## ordered In<sub>0.25</sub>Al<sub>0.75</sub>As [Pm], in the InAl<sub>3</sub>P<sub>4</sub> lattice
GLLB-SC results
directionally averaged hole effective mass (harmonic mean): 0.339 m_e

## YBi3O2S4 [Cm]
DFT-LDA results
directionally averaged hole effective mass (harmonic mean): 0.699 m_e

## silver copper aluminum telluride (AgCuAl<sub>2</sub>Te<sub>4</sub>) [I-42m]
DFT (PBEsol) results
directionally averaged hole effective mass (harmonic mean): 0.204 m_e
modulus of rigidity (Hill average): 20.55 GPa
Young's modulus (Voigt–Reuss–Hill average): 54.74 GPa
C<sub>11</sub>: 71.58 GPa
C<sub>12</sub>: 46.66 GPa

## BiGaO3 [R-3]
DFT-LDA results
remark: doubtful: it relaxed to a cell whose proportions differ from the given one's by over 8%
directionally averaged hole effective mass (harmonic mean): 1.171 m_e